## free-standing β-Ga2O3 (001) slab (C2/m phase) with 3 cation layers, orientation given in the axes of a 12.2 × 3.0 × 5.8 Å cell, both faces clean
one-shot HSE06 on r2SCAN+rVV10 orbitals and geometries results
remark: not checked against measurements; it may have no barrier to the lower form; only metastable; the k-mesh can miss a band edge
IP (surface with the higher vacuum level): 7.97 eV
ionization energy of the surface with the lower vacuum level: 7.87 eV
electron affinity χ on the side with the higher vacuum level: 5.45 eV
electron affinity (E_vac − EC), lower-E_vac surface: 5.34 eV
computed electronic band gap (counting any surface states): 2.52 eV

## freestanding Hf0.5Zr0.5O2 membrane with (111) faces and 5 cation layers, derived from the polar oIII polymorph (Pca2_1), 1 HF adsorbed for every 45 Å² of each face, alternately stacked Hf and Zr planes, polar direction parallel to c
r2SCAN+rVV10 results
remark: not checked against measurements; sensitive to the arrangement of H; the k-mesh can miss a band edge
IP of the P+ surface: 6.22 eV
ionization potential (IP) of the negative polar face: 7.73 eV
Eea (positively polarised face): 2.97 eV
χ (P⁻ surface): 4.47 eV
computed electronic band gap (counting any surface states): 3.25 eV

## freestanding ZrO2 membrane with (110) faces and 8 cation layers, derived from the polar oIII polymorph (Pca2_1), polar axis along c, 1 O replaced by NH on each surface per 37 Å² cell
one-shot HSE06 on r2SCAN+rVV10 orbitals and geometries results
remark: not checked against measurements; sensitive to the arrangement of H; the k-mesh can miss a band edge
ionisation energy I (mean of top and bottom faces): 6.11 eV
average electron affinity (EA) of the top and bottom surfaces: 1.28 eV
computed electronic band gap (counting any surface states): 4.83 eV

## unsupported (001) nanosheet comprising 6 cationic layers of m-HfO2 (P21/c), surface loading of 1 H2O for every 26 Å² of each face
HSE06 on r2SCAN+rVV10 geometries results
remark: not checked against measurements; sensitive to the arrangement of H; the k-mesh can miss a band edge
ionisation energy I (mean of top and bottom faces): 7.87 eV
average electron affinity (EA) of the top and bottom surfaces: 2.08 eV
computed electronic band gap (counting any surface states): 5.79 eV

## a free-standing (110) film of 18 cation layers cut from anatase (I41/amd) TiO2, bare
one-shot HSE06 on r2SCAN+rVV10 orbitals and geometries results
remark: this method missed its lab check; the k-mesh can miss a band edge
ionisation energy from the bulk band edge (mean of both faces): 8.00 eV

## a free-standing (100) film of 6 cation layers cut from polar orthorhombic (Pca21) ZrO2, polar axis c, 1×2 cell, bare, doped with 2 Gd for Zr and 1 O vacancy per 51 Å² cell, dopants in the second cation layer
one-shot HSE06 on r2SCAN+rVV10 orbitals and geometries results
remark: not checked against measurements; the doped film is only metastable; the k-mesh can miss a band edge; 4f levels left out
IP (surface near the dopants): 7.94 eV
ionization energy I of the face farther from the dopants: 8.34 eV
electron affinity (EA) at the face closest to the dopants: 2.95 eV
electron affinity χ on the far side of the film: 3.35 eV
computed electronic band gap (counting any surface states): 4.99 eV

## a free-standing (101) film of 6 cation layers cut from tetragonal (P42/nmc) HfO2, indexed on a 3.6 × 3.6 × 5.2 Å cell, bare, doped with 1 La for Hf and 1 interstitial H per 45 Å² cell, dopants in the second cation layer
r2SCAN+rVV10 results
remark: not checked against measurements; the doped film is only metastable; the k-mesh can miss a band edge
IP (surface near the dopants): 7.01 eV
ionization energy I of the face farther from the dopants: 6.92 eV
electron affinity (EA) at the face closest to the dopants: 2.76 eV
electron affinity χ on the far side of the film: 2.67 eV
computed electronic band gap (counting any surface states): 4.25 eV

## a free-standing (01-12) film of 6 cation layers cut from α (corundum, R-3c) Al2O3, indexed on a 4.8 × 4.8 × 13.0 Å cell, bare
one-shot HSE06 on r2SCAN+rVV10 orbitals and geometries results
remark: this method missed its lab check; the k-mesh can miss a band edge
ionisation energy from the bulk band edge (mean of both faces): 8.04 eV

## freestanding Hf0.5Zr0.5O2 membrane with (100) faces and 6 cation layers, derived from the polar oIII polymorph (Pca2_1), polar axis c, Hf and Zr in alternate planes, 1×2 cell, bare, doped with 1 La for Hf and 1 interstitial H per 51 Å² cell, dopants in the second cation layer at the face with the lower vacuum level before doping
r2SCAN+rVV10 results
remark: not checked against measurements; includes a move of the H to the surface; the k-mesh can miss a band edge
ionisation energy (face with the higher vacuum level before doping): 7.59 eV
ionisation energy (face with the lower vacuum level before doping): 6.66 eV
electron affinity (face with the higher vacuum level before doping): 3.71 eV
electron affinity (face with the lower vacuum level before doping): 2.78 eV
computed electronic band gap (counting any surface states): 3.88 eV

## cubic MgO (110) slab model (rock salt, Fm-3m, 10 cation layers, no substrate), 2×2 cell, with 1 × (3 O replaced by 2 N) on each face per 50 Å² cell
one-shot HSE06 on r2SCAN+rVV10 orbitals and geometries results
remark: not checked against measurements; the k-mesh can miss a band edge
ionisation energy I (mean of top and bottom faces): 5.14 eV
average electron affinity (EA) of the top and bottom surfaces: 2.43 eV
computed electronic band gap (counting any surface states): 2.72 eV

## isolated slab of 6 cation layers cleaved from bulk rutile SnO2 (P42/mnm) along the (100) plane, 2×1 surface supercell (30 Å²), each surface carrying 2 substitutional NH on O sites
r2SCAN+rVV10 results
remark: not checked against measurements; sensitive to the arrangement of H; the k-mesh can miss a band edge
IP (surface with the higher vacuum level): 6.84 eV
ionization energy of the surface with the lower vacuum level: 5.79 eV
electron affinity χ on the side with the higher vacuum level: 5.08 eV
electron affinity (E_vac − EC), lower-E_vac surface: 4.04 eV
computed electronic band gap (counting any surface states): 1.75 eV

## unsupported orthorhombic GeO2(001) film (α-PbO2 type, Pbcn, 4 cation layers), orientation given in the axes of a 4.3 × 5.3 × 4.8 Å cell, both faces clean
r2SCAN+rVV10 results
remark: not checked against measurements; it may have no barrier to the lower form; only metastable; the k-mesh can miss a band edge
ionisation energy I (mean of top and bottom faces): 8.13 eV
average electron affinity (EA) of the top and bottom surfaces: 6.13 eV
computed electronic band gap (counting any surface states): 2.00 eV